Computed values

With PBE, we obtain for a sheet of ordered ZrSeTe0.5S0.5 (remark: doubtful: it includes the strain energy of another functional's geometry) an energy of mixing from ZrSeTe and ZrSeS as such sheets of 4.876 meV/atom.